DFT results

| formula | system | method | remark | result |
|---|---|---|---|---|
| amorphous Al2O3 with 7.2 OH per nm² | reaction C5H15N2OSi* + H* → C5H16N2OSi at a full inhibitor layer of tris(dimethylamino)(methyl)silane (bound by SiMe(NMe2)3 + H* → SiC5H15N2* + C2H7N; 1.8 per nm²), 1.11 nm² cell | transition-state theory on optB88-vdW//r2SCAN+rVV10 | r2SCAN+rVV10 missed its lab check on layers' densities and losses; one patch of a glass that a learned potential made; the slab has a lower form | log10 of the net rate per site in s⁻¹, ignoring competing reactions (150 °C) -3.1; log10 of the net rate per site in s⁻¹, ignoring competing reactions (250 °C) 1.3; log10 of the net rate per site in s⁻¹, ignoring competing reactions (350 °C) 4.3; log10 of the net rate per site in s⁻¹, ignoring competing reactions (450 °C) 6.5 |
| amorphous TiO2 with 4.1 OH per nm² | reaction Ru(tmm)(CO)3 → Ru(tmm)(CO)2* + CO (Ru(tmm)(CO)3 = tricarbonyl(trimethylenemethane)ruthenium) at a full inhibitor layer of acetic acid (bound by AcOH + OH* → C2H3O2* + H2O; 4.1 per nm²), 1.46 nm² cell, gas at 10 Pa | transition-state theory on r2SCAN+rVV10 | not checked against measurements; an unconfirmed saddle; one patch of a glass that a learned potential made; with estimated vibrations | log10 of the net rate per site in s⁻¹, ignoring competing reactions (150 °C) -15.1; log10 of the net rate per site in s⁻¹, ignoring competing reactions (250 °C) -12.4; log10 of the net rate per site in s⁻¹, ignoring competing reactions (350 °C) -10.5 |